{"formula": "Co3InGe2", "sg": "No. 191", "xc": "DFT-r2SCAN", "ΔHf [eV atom⁻¹]": -0.1}
{"formula": "LaNi3In6", "sg": "No. 59", "xc": "DFT-r2SCAN", "ΔHf [eV atom⁻¹]": -0.4}
{"formula": "C5H13N3O3", "sg": "No. 2", "xc": "r²SCAN+rVV10", "ΔHf [eV atom⁻¹]": -0.3}
{"formula": "BaCaPtSi3", "sg": "No. 69", "xc": "DFT-r2SCAN", "ΔHf [eV atom⁻¹]": -0.8}
{"formula": "Sr2Ir3PtSi4", "sg": "No. 115", "xc": "DFT-r2SCAN", "ΔHf [eV atom⁻¹]": -0.9}
{"formula": "CrRu3Si2", "sg": "No. 123", "xc": "DFT-r2SCAN", "ΔHf [eV atom⁻¹]": -0.5}
{"formula": "Y3Pt12Al", "sg": "No. 123", "xc": "DFT-r2SCAN", "ΔHf [eV atom⁻¹]": -1.0}
{"formula": "Na2PbPuCl8", "sg": "P2/m", "xc": "r²SCAN+rVV10", "ΔHf [eV atom⁻¹]": -1.9}
{"formula": "Rb3Pa2UAs6", "sg": "C2/m", "xc": "r²SCAN+rVV10", "ΔHf [eV atom⁻¹]": -0.9}
{"formula": "InPoI", "sg": "P21/c", "xc": "r²SCAN+rVV10", "ΔHf [eV atom⁻¹]": -0.5}
{"formula": "C12H9ClN4O3", "sg": "No. 9", "xc": "r²SCAN+rVV10", "ΔHf [eV atom⁻¹]": -0.1}
{"formula": "RbFeScF6", "sg": "C2", "xc": "r²SCAN+U", "ΔHf [eV atom⁻¹]": -3.4}
{"formula": "TlVF4", "sg": "No. 11", "xc": "r²SCAN+U", "ΔHf [eV atom⁻¹]": -2.8}
{"formula": "FrIF2", "sg": "No. 166", "xc": "DFT-r2SCAN", "ΔHf [eV atom⁻¹]": -2.0}
{"formula": "NiP2O7", "sg": "No. 2", "xc": "r²SCAN+U", "ΔHf [eV atom⁻¹]": -1.8}
{"formula": "Rb2Pa2PuSe6", "sg": "C2/m", "xc": "r²SCAN+rVV10", "ΔHf [eV atom⁻¹]": -1.7}
{"formula": "La7Ir3", "sg": "P63mc", "xc": "DFT-r2SCAN", "ΔHf [eV atom⁻¹]": -0.6}
{"formula": "RbCr(C2O4)2·2H2O", "sg": "No. 12", "xc": "r²SCAN+U", "ΔHf [eV atom⁻¹]": -1.5}
{"formula": "W2Rh9Pt", "sg": "No. 123", "xc": "DFT-r2SCAN", "ΔHf [eV atom⁻¹]": -0.2}
{"formula": "La2MgPd4P3", "sg": "No. 115", "xc": "DFT-r2SCAN", "ΔHf [eV atom⁻¹]": -1.0}
{"formula": "La2Pd6In", "sg": "P-3m1", "xc": "DFT-r2SCAN", "ΔHf [eV atom⁻¹]": -0.8}
{"formula": "TiTa2Nb3", "sg": "No. 12", "xc": "DFT-r2SCAN", "ΔHf [eV atom⁻¹]": 0.0}
{"formula": "MgRh2IrO6", "sg": "R3", "xc": "DFT-r2SCAN", "ΔHf [eV atom⁻¹]": -1.3}
{"formula": "Ba2Mg17", "sg": "No. 166", "xc": "DFT-r2SCAN", "ΔHf [eV atom⁻¹]": -0.1}